We ran DFT (r2SCAN) on diffusion of the pair of substitutional Cu and a vacancy on Co sites along the Σ11 (113)[1-10] symmetric tilt grain boundary in fluorite CoSi2 (remark: not checked against measurements) and found that its segregation energy from the same defect in bulk CoSi2 (negative if bound) is -1.76 eV.

When diffusion of the interstitial O along the coincidence interface of Si-terminated CoSi2(111) with bcc Ta(110) (domain matching at 5:8 surface unit cells, 24.7° twist, Ta carrying strains of 0.5% and -1.5%) is calculated with DFT-PBEsol (remark: the same calculation in r2SCAN missed its lab check; an idealized interface), the segregation energy from the same defect in bulk CoSi2 (negative if bound) is -2.86 eV.

We ran RPBE on diffusion of the interstitial O along the coincidence interface of Si-terminated CoSi2(111) with Ru(0001) (domain matching at 7:13 surface unit cells, 5.2° twist, Ru carrying strains of 2% and 2%) (remark: the same calculation in r2SCAN missed its lab check; an idealized interface) and found that its segregation energy from the same defect in bulk CoSi2 (negative if bound) is -0.81 eV.